| formula | case | functional | remark | result |
|---|---|---|---|---|
| sapphire (Al2O3) | Ta interstitial defect, total spin moment of 2 μB in the -1 charge state and 1 μB in the -2 charge state, with a metastable structure in the -1 charge state | DD-r2SCAN | one charge is never the lowest (negative U) | double acceptor level (−2/−1) above Ev 7.22 eV; double acceptor level (−2/−1) below Ec 2.93 eV |
| orthorhombic GeSe | Bi-for-Ge substitution | DD-RSH-CAM | spin-orbit coupling matters here, and is left out; this method missed its lab check | transition level (−1/+1) above Ev 1.16 eV; transition level (−1/+1) below Ec 0.14 eV |
| paired Si_Hf and V_O at the 180° DW on (100) in o-HfO2 (Pca2_1) | tetragonal distortion reversed and polar layers not offset, charge 0, defect at fractional (0, 0, 0) and (0.25, -0.25, 0.25) of the non-polar parent cell, 3-coordinate O site, areal density one defect per 51 Å² of wall | HSE06 on r2SCAN+rVV10 geometries | not checked against measurements; the defect partly reverses its neighbours | magnitude of the energy change of the defect from one domain to the other 0.030 eV |
| thermal ALD of Cu on Cu(111) from Cu(hfac)2, then chd | doses: 10 Pa for 2 s then 100 Pa for 10 s, with 5 s purges, chd: 1,3-cyclohexadiene, hfac: hexafluoroacetylacetonate | a mean-field microkinetic model on r2SCAN+rVV10//rev-vdW-DF2 (worse than guessing on published processes) | this model missed its lab check; the precursor already loosens a ligand as it lands; the model has no sink for the precursor's carbon, so any that stays limits growth; self-limited growth, with solid C favoured | net growth per cycle (GPC) of Cu at 200 °C 1.5 atoms/nm² |